Crystal & Case & Functional & Remark & Change from r2SCAN in the barrier to migrate 10 Å from its lowest site [eV] \\
\hline
single interstitial Na atom in a-HfAl2O5 & charge +1, mean over cells & RPA on r2SCAN's orbitals & not checked against measurements; a learned potential made the glass; a lower path may be missing; from 1 of 2 cells & 0.08 \\